Computed values

Formula	Space group	Case	Functional	Remark	Result
gas-phase dissociative ionization e⁻ + Co(CO)2(NO)(NMe3) → Co(CO)2(NMe3) + NO⁺ + 2 e⁻	-	-	r2SCAN-D4//ωB97X-D3(BJ)	not checked against measurements	thermochemical threshold at 0 K 12.18 eV
baddeleyite (ZrO2)	-	substitutional Ta impurity at the Zr site paired with a substitutional Al impurity at the Zr site, charge -1, spin 1/2, about C1 symmetry, nucleus: O with 1 Ta at 2.02 Å and 2 Zr at 2.08 to 2.11 Å, 2.02 Å from the atom with the most spin	HSE06	-	p contribution to the site's PAW-sphere spin magnetisation 0.004 electrons
gaseous cyclohexene	-	C atom (bonded to 2 H and 2 C; C-C 1.50 to 1.53 Å; one of 2 alike), isolated-molecule calculation	CCSD(T) with a fixed core hole on r2SCAN+rVV10 geometries	-	C 1s binding energy shift relative to C bonded to 4 H in gas-phase CH4 -0.34 eV
NH3/Ru(0001) precovered with cod at a density of 1.3 nm⁻²	-	1.59 nm² cell, cod: 1,5-cyclooctadiene	rev-vdW-DF2	this method missed its lab check on clean surfaces; the clean surface's cell may differ in width	E_ads − E_ads(clean surface), positive if weaker 0.22 eV
gaseous AsMe2(NEt2)	-	name: (diethylamino)dimethylarsine	G0W0@ωB97X-D3(BJ)//ωB97X-D3(BJ)	-	IE of occupied level 1, numbered from the top with degenerate levels merged 8.1 eV; IE of occupied level 2, numbered from the top with degenerate levels merged 8.8 eV; IE of occupied level 3, numbered from the top with degenerate levels merged 11.1 eV; IE of occupied level 4, numbered from the top with degenerate levels merged 11.4 eV; IE of occupied level 5, numbered from the top with degenerate levels merged 12.2 eV; IE of occupied level 6, numbered from the top with degenerate levels merged 12.6 eV
the reaction CH3CH2OH* → CH3CH2O* + H* on Ir(111) precovered with 1.9 (MeCp) per nm²	-	1.61 nm² cell	r2SCAN+rVV10//rev-vdW-DF2	the same calculation in rev-vdW-DF2 missed its lab check on clean surfaces' barriers	activation energy from the adsorbed reactant 0.67 eV; activation barrier for the back reaction starting from separately adsorbed products 0.59 eV
beta-Ga2O3	C2/m	substitutional P impurity at the O site, on the O site with 4 Ga neighbours at a mean 2.01 Å, and after taking an electron on the O site with 3 Ga neighbours at a mean 1.87 Å, net spin 0 μB at charge +7 and 1 μB at charge +6	HSE06	it has rearranged away from the named sites; the same atoms are lower as another defect; one charge is never the lowest (negative U); an unsure charge correction; one vibration describes it poorly; the host also self-traps holes; such barriers missed their lab check, and real ones can be far lower	classical hole trapping barrier from configuration-coordinate potential energy curves, defect charge +6 before capture 0.41 eV
cubic As1 B1	F-43m	zinc on a boron site at a coherent twin boundary (CTB) on (111), rotational twin, q = -1, referenced to the corresponding bulk site on the polar fault's low-energy side	HSE06 on r2SCAN geometries (VASP)	not checked against measurements; uncertain by about 0.005 eV from the potential step across the fault	relative defect energy ΔE at a hexagonal (h) site 1.1 Å from the fault mid-plane towards the anion-polar face -0.089 eV; relative energy of the site with local cubic stacking 1.7 Å from the fault midplane on the cation-face side -0.068 eV
hydroxylated wurtzite ZnO(10-10), with 3.0 terminal OH, 3.0 bridging OH and 3.0 H2O per nm²	-	surface O atom (bonded to Zn, and to Si of the adsorbate; accepting 2 H bonds from O; 0.1 Å above the adsorbate-free surface's top heavy atom) beside the adsorbed product of the step O-H* + Si2Cl6 → O-Si(SiCl3)Cl2* + HCl (SiCl3 = trichlorosilyl), coverage 0.75 per nm²	r2SCAN ΔSCF on r2SCAN+rVV10 geometries	its lab check passed, but had no case like this; the product may have lower forms	O 1s core-level binding energy (CLBE, from the surface's pre-adsorption vacuum level, aligned to one measured peak) 535.70 eV; O 1s CLS relative to the substrate component 0.74 eV; initial-state contribution to the substrate-referenced oxygen 1s binding-energy shift -0.01 eV; relaxation contribution to the O 1s chemical shift with respect to the substrate peak 0.75 eV
elementary step SiH4* → SiH3* + H* on the Cl-precovered (8.8 per nm²) Si-terminated RhSi(011) surface of MnP type, axes b < a < c	-	1.58 nm² of surface per periodic cell	r2SCAN+rVV10//rev-vdW-DF2	the same calculation in rev-vdW-DF2 missed its lab check on clean surfaces' barriers; any barrier to entering the layer is left out; the saddle is mainly another motion than the bond's breaking	energy of the activated complex relative to the reactant in the gas phase 0.06 eV
hexagonal N1 V1	P-6m2	Ti diffusing by the vacancy mechanism, on the V sublattice, in a pair with one V vacancy	optB86b-vdW on r2SCAN geometries	the same calculation in r2SCAN missed its lab check	activation energy of diffusion at a fixed vacancy concentration 2.27 eV
gas-phase dissociation ScCl2(NMe2) → ScCl(NMe2) + Cl	-	-	ωB97M-V//ωB97X-D3(BJ)	not checked against measurements	bond dissociation energy at 0 K 5.39 eV